Simulation summary

[r2SCAN+rVV10] BiSb [R3m]: volume = 33.2 Å^3/atom
[r2SCAN] MgAg2F4 [Cmmm]: heat of formation = -2.25 eV atom⁻¹
[r2SCAN] Ni4ScSb [F-43m]: colour parameter L* = 83, a* value = -2, b* = -1, chroma in the CIE L*a*b* colour space = 2
[r2SCAN+U] NiBi2SbO8 [Cmmm]: main component Vzz of the EFG tensor at Bi = 12.7 ×10²¹ V/m², ηQ(Bi) = 0.17, magnitude of the Bi quadrupole coupling constant = 129 MHz, highest-frequency Bi NQR line = 21.5 MHz, main component Vzz of the EFG tensor at Ni = -6.10 ×10²¹ V/m², ηQ(Ni) = 0.39
[r2SCAN shifted to the HSE06 gap] Np2Li3KS6 [C2/m]: refractive index in the long-wavelength limit = 2.25, ε_inf = 5.07, index of refraction at 589 nm = 2.49, birefringence in the long-wavelength limit = 0.217, double refraction for 589 nm light = 0.459, E_onset (direct absorption, α = 1/μm) = 2.23 eV
[r2SCAN+U] CoFeP2O8 [P1]: Pugh ratio (K/G) = 3.58, longitudinal sound velocity = 7.23 km s⁻¹, shear-wave speed cs = 3.26 km s⁻¹, average sound velocity = 3.68 km s⁻¹, Debye characteristic temperature = 482 K, κph,min = 1.5 W/mK
[r2SCAN] Au7Cu3 [C2/m]: average partial charge on copper by Bader partitioning = 0.41 e, average partial charge on gold by Bader partitioning = -0.17 e
[r2SCAN] Sn2Pt4Ba [I4/mcm]: bare Drude plasma energy = 4.18 eV, smallest eigenvalue of the unscreened plasma frequency tensor = 3.56 eV, lowest plasmon energy ħω_pl = 11.25 eV, fraction of incident sunlight absorbed by an opaque specimen = 46 %, fraction of daylight transmitted by a 10-nm-thick film = 35 %, width of the hyperbolic region = 0.00 eV